Computed values

formula  space group  case  functional  remark  result
gallium arsenide (GaAs)  #216  Cu dopant on the Ga sublattice at the As-core Lomer dislocation (pure edge), Burgers vector 1/2⟨110⟩, line along ⟨110⟩, glide plane (001), core structure: 5/7 ring, one defect per 16.0 Å of line  r2SCAN meta-GGA  the crystal between the cell's cores is strongly sheared  nearest-neighbor distance of Cu in bulk, q = -2 2.35 Å; q_Löwdin(Cu), bulk, defect charge -2 0.74 e
SiC  F-43m  Cu on Si's site at the Si core of the Lomer edge dislocation, Burgers vector 1/2⟨110⟩, line along ⟨110⟩, glide plane (001), core structure: 5/7 ring, one defect per 12.3 Å of line  r2SCAN meta-GGA  the crystal between the cell's cores is strongly sheared  Cu nearest-neighbour distance at the dislocation core (q = -1) 2.08 Å; Löwdin Q(Cu), core site, charge state -1 1.03 e; Hirshfeld magnetic moment of Cu at the dislocation core in charge state -1 0.57 Bohr magnetons; distance of the lowest-energy site from the dislocation core centre, charge state -1 1.8 Å; percentage excess in Voronoi volume, in the pristine core, at its preferred site in charge state -1 14.5 %